Calculated properties

LaTiGe (space group P4/nmm), (100) surface, 6.2 Å film by r²SCAN (remark: doubtful: it includes the strain energy of another functional's geometry) => surface energy 1.31 J/m2
CaMgY2(110) surface (space group #123), film 10.6 angstroms in thickness by MACE-MPA-0 (machine-learned potential) => surface energy 0.69 J/m2
Nb4NiInC2 (space group #187) by HSE06 => density of states within about 0.4 eV of the Fermi level 0.369 states/eV per atom
ScPt2Zn (space group #119), Pt_Sc^{0} center, 36-atom host supercell, chemical potentials taken from the elemental phases by LDA (remark: doubtful: it includes the strain energy of another functional's geometry) => formation energy 3.25 eV
HfNb6MoN8 (space group #25) by r2SCAN+SOC => density of states within about 0.4 eV of the Fermi level 0.239 states/eV per atom
ScZr9In2 (space group #123), Cd_In center, substitution level 1/8 by LDA (remark: doubtful: it includes the strain energy of another functional's geometry) => substitution energy 0.65 eV
ZnSiPAs (space group I212121), Ge substituting for As, 1 in 8 by HSE06 => calculated widest gap near the Fermi level 0.941 eV, calculated gap between filled and empty levels 0.000 eV, largest spin moment on one atom 0.215 μB
SrTaF7(010) surface (space group #11), film 3.6 angstroms in thickness by LDA => ionization energy 8.85 eV